Simulation summary

formula, space group, functional, remark, bulk ballistic conductance per area at 300 K (along [100]) [×10¹⁵ S/m²]
Mo3Si (trimolybdenum silicide), Pm-3n, r²SCAN, not checked against measurements, 0.826